beta-W-type InNb3
functional: PBE
density of states within about 0.2 eV of the Fermi level: 1.606 states/eV per atom

vacancy-ordered double perovskite WRb2Cl6 (space group Fm-3m)
functional: PBEsol
density of states within about 0.2 eV of the Fermi level: 1.181 states/eV per atom
shear modulus (Hill average): 7.74 GPa
Young's modulus (Hill average): 19.79 GPa
elastic constant C11: 22.36 GPa
elastic constant C12: 11.10 GPa
elastic constant C44: 9.59 GPa